First-principles data

Crystal; Symmetry; Functional; Result
Cs2Ga6Ge3S14; #164; r2SCAN+rVV10; "electron eff. mass (ab plane) 0.33 m₀; electron effective mass along the c axis 45 m₀"
C6H6Br3N; #11; r2SCAN+rVV10; "me* (6° from [100]) 2.0 m₀; electron mass parallel to the b-axis 3.0 m₀; electron effective mass at 6° from the normal to the ab plane 20 m₀"